Task: estimate the RPBE//rev-vdW-DF2 result for the reaction RuCp2* → Ru(Cp)* + (Cp)* on Ru(10-15) precovered with 1.8 (Cp) per nm² (1.69 nm² cell) (remark: the barrier may be too high, as the path starts above the reactants' lowest state; it binds differently on the clean surface).
Answer: ΔE$_a$,app (covered − clean), with gas-phase reference states 2.25 eV